Calculated properties

| compound | space group | system | method | calculated VBM–CBM gap [eV] |
|---|---|---|---|---|
| Al3In2Sb5 | No. 44 | (100) face, 8.9 Å film | PBEsol | 0.76 |
| Ni2Pt3Co | No. 12 | (100) face, 19.4 Å film | PBEsol | 0.00 |